Simulation summary

When the Ti–Sr complex (Ti_Hf–Sr_Hf) in baddeleyite-type HfO2 (charge -1, spin 1/2, about C1 symmetry, nucleus: O with 3 Hf at 2.05 to 2.12 Å, 2.68 Å from the atom with the most spin) is calculated with HSE06 (remark: this charge is never the stable one), the isotropic ¹⁷O hyperfine coupling a is -5.62 MHz, the axial ¹⁷O hyperfine coupling b (A∥ = a + 2b) is -4.18 MHz, the net spin on the atom (in its Voronoi cell) is 0.023 electrons, the net s spin on the atom (in its PAW sphere) is 0.001 electrons and the net p spin on the atom (in its PAW sphere) is 0.020 electrons.

We ran r²SCAN on HSE06 geometries on the H–Ga complex (H_i–Ga_Al) in theta-Al2O3 (charge 0, spin 1/2, on the Al site with 4 O at a mean 1.77 Å, about C1 symmetry, nucleus: O with 3 Al at 1.77 to 1.88 Å, 2.22 Å from the atom with the most spin) (remark: this charge is never the stable one; in a test radical the isotropic part was over 25% off the all-electron value) and found that its isotropic ¹⁷O hyperfine coupling a is -40.7 MHz and its axial ¹⁷O hyperfine coupling b (A∥ = a + 2b) is -7.03 MHz.